At the r2SCAN+rVV10 level, Cu$_{2}$MnHfS$_{4}$ (copper manganese hafnium sulfide) (space group Pmc2$_{1}$, #26) shows a mass density of 5.65 g/cm³, a ΔE vs. competing phases of -4 meV/atom and a cohesion energy of 4.89 eV atom⁻¹.

At the r2SCAN+rVV10 level, Sn2SbO6 (space group C2) shows a mass density of 6.85 g/cm³, a ΔE vs. competing phases of 14 meV/atom and a cohesion energy of 4.79 eV atom⁻¹.

According to r2SCAN meta-GGA, Sr$_{2}$Cu$_{2}$IrO$_{5}$ (strontium copper iridium oxide) (space group C2/c, #15) has a mass density of 7.39 g/cm³, a ΔE vs. competing phases of 64 meV/atom, a cohesion energy of 4.92 eV atom⁻¹ and a N(E$_{F}$) of 0.12 per eV per atom.

At the r2SCAN+rVV10 level, V$_{3}$NiSb$_{5}$ (vanadium nickel antimonide) (space group C2/m, #12) shows a mass density of 7.29 g/cm³, a ΔE vs. competing phases of 140 meV/atom, a cohesion energy of 3.86 eV atom⁻¹ and a N(E$_{F}$) of 0.48 per eV per atom.

At the r2SCAN meta-GGA level, Ba$_{2}$MoSnAs$_{4}$ (barium molybdenum tin arsenide) (space group Cm, #8) shows a mass density of 5.38 g/cm³ and a cohesion energy of 3.71 eV atom⁻¹.

According to r2SCAN+U, CuNi$_{3}$O$_{4}$ (copper nickel oxide) (space group I4/mmm, #139) has a mass density of 6.87 g/cm³, a ΔE vs. competing phases of 66 meV/atom and a N(E$_{F}$) of 0.30 per eV per atom.

According to r2SCAN meta-GGA, BaMo2O6 (space group P-1) has a mass density of 5.27 g/cm³, a ΔE vs. competing phases of 69 meV/atom, a cohesion energy of 5.85 eV atom⁻¹ and a N(E$_{F}$) of 0.06 per eV per atom.

At the r2SCAN meta-GGA level, In$_{2}$HfO$_{5}$ (indium hafnium oxide) (space group P2$_{1}$/c, #14) shows a mass density of 7.99 g/cm³ and a cohesion energy of 5.64 eV atom⁻¹.

At the r2SCAN+rVV10 level, Ag2Hg3Se4 (space group P-43m) shows a mass density of 7.86 g/cm³, a ΔE vs. competing phases of 88 meV/atom, a cohesion energy of 2.27 eV atom⁻¹ and a N(E$_{F}$) of 0.01 per eV per atom.

According to r2SCAN+U, CuMoO$_{3}$ (copper molybdenum oxide) (space group R-3c, #167) has a mass density of 6.42 g/cm³, a ΔE vs. competing phases of 101 meV/atom and a N(E$_{F}$) of 0.27 per eV per atom.

According to r2SCAN meta-GGA, CuP$_{2}$O$_{6}$ (copper metaphosphate) (space group C2/c, #15) has a mass density of 3.42 g/cm³, a ΔE vs. competing phases of -27 meV/atom and a cohesion energy of 5.05 eV atom⁻¹.

At the r2SCAN meta-GGA level, Ti$_{3}$B (titanium boride) (space group I4/mmm, #139) shows a mass density of 4.55 g/cm³, a ΔE vs. competing phases of 216 meV/atom, a cohesion energy of 5.29 eV atom⁻¹ and a N(E$_{F}$) of 0.68 per eV per atom.

According to r2SCAN meta-GGA, Fe$_{6}$SiB (space group P2$_{1}$/m, #11) has a mass density of 7.00 g/cm³, a ΔE vs. competing phases of 120 meV/atom, a cohesion energy of 4.94 eV atom⁻¹ and a N(E$_{F}$) of 0.48 per eV per atom.

At the r2SCAN meta-GGA level, NiTi$_{7}$N$_{8}$ (nickel titanium nitride) (space group P2$_{1}$/m, #11) shows a mass density of 5.29 g/cm³, a ΔE vs. competing phases of 67 meV/atom, a cohesion energy of 6.41 eV atom⁻¹ and a N(E$_{F}$) of 0.34 per eV per atom.

According to r2SCAN meta-GGA, ordered Zr$_{0.75}$Ti$_{0.25}$B$_{2}$ (space group Fmmm, #69) has a mass density of 5.71 g/cm³, a ΔE vs. competing phases of 32 meV/atom, a cohesion energy of 6.98 eV atom⁻¹ and a N(E$_{F}$) of 0.10 per eV per atom.

According to r2SCAN meta-GGA, La$_{4}$NiZr$_{2}$N$_{7}$ (lanthanum nickel zirconium nitride) (space group Immm, #71) has a mass density of 6.39 g/cm³, a ΔE vs. competing phases of 66 meV/atom, a cohesion energy of 6.11 eV atom⁻¹ and a N(E$_{F}$) of 0.06 per eV per atom.

According to r2SCAN+U, mullite-type Bi$_{2}$Fe$_{4}$O$_{9}$ has a mass density of 6.35 g/cm³ and a ΔE vs. competing phases of 0 meV/atom. In the lab, Bi2Fe4O9 (Pbam) shows a density of 6.51 g/cm³ (orthorhombic, ceramic).

At the r2SCAN+rVV10 level, Ge$_{2}$MoO$_{7}$ (space group P2$_{1}$, #4) shows a mass density of 5.64 g/cm³, a ΔE vs. competing phases of 50 meV/atom and a cohesion energy of 5.34 eV atom⁻¹.

At the r2SCAN meta-GGA level, Pd$_{3}$InSi$_{4}$ (palladium indium silicide) (space group P-62m, #189) shows a mass density of 6.54 g/cm³, a ΔE vs. competing phases of 96 meV/atom, a cohesion energy of 4.49 eV atom⁻¹ and a N(E$_{F}$) of 0.20 per eV per atom.

At the r2SCAN+rVV10 level, intermetallic CuAgBi (space group P1, #1) shows a mass density of 9.73 g/cm³, a ΔE vs. competing phases of 55 meV/atom, a cohesion energy of 3.23 eV atom⁻¹ and a N(E$_{F}$) of 0.25 per eV per atom.

According to r2SCAN meta-GGA, Ti$_{2}$Nb$_{7}$WTe$_{4}$Se$_{12}$ (space group P-6m2, #187) has a mass density of 6.98 g/cm³, a ΔE vs. competing phases of 33 meV/atom, a cohesion energy of 4.85 eV atom⁻¹ and a N(E$_{F}$) of 0.22 per eV per atom.

At the r2SCAN meta-GGA level, D019 Co$_{3}$Pt (space group P6$_{3}$/mmc, #194) shows a mass density of 12.87 g/cm³, a ΔE vs. competing phases of -49 meV/atom, a cohesion energy of 5.08 eV atom⁻¹ and a N(E$_{F}$) of 0.49 per eV per atom.

At the r2SCAN+rVV10 level, Lu$_{2}$SnO$_{4}$ (lutetium tin oxide) (space group P2$_{1}$/c, #14) shows a mass density of 8.98 g/cm³, a ΔE vs. competing phases of 83 meV/atom and a cohesion energy of 6.58 eV atom⁻¹.

According to r2SCAN meta-GGA, LaInGa2O6 (space group Pbcn) has a mass density of 6.16 g/cm³, a ΔE vs. competing phases of 31 meV/atom and a cohesion energy of 5.36 eV atom⁻¹.